{"formula": "HgCu2GeTe2Se2", "sg": "C2", "case": "Mg dopant on a Cu site, in the growth that favours it most", "xc": "r2SCAN+rVV10 with HSE06 band edges", "remark": "further charges may be stable", "formation energy (EF = Eg/2) [eV]": 0.65}
{"formula": "CdAg2SiTeSe3", "sg": "Cm", "case": "Te monovacancy, in the growth that favours it most", "xc": "r2SCAN+rVV10 with HSE06 band edges", "formation energy (EF = Eg/2) [eV]": 1.54}
{"formula": "Ag3NbSe2S2", "sg": "Cmm2", "case": "Nb vacancy", "xc": "r2SCAN+rVV10 with HSE06 band edges", "unpaired electron count at charge +1": 0.00, "unpaired electron count at charge 0": 1, "unpaired electron count at charge -1": 0.00, "unpaired electron count at charge -2": 1, "unpaired electron count at charge -3": 0.00, "unpaired electron count at charge -4": 1}
{"formula": "Ta3FeS6", "sg": "P6_322", "case": "neutral S monovacancy, S-rich", "xc": "r2SCAN", "formation energy E_f [eV]": 3.7}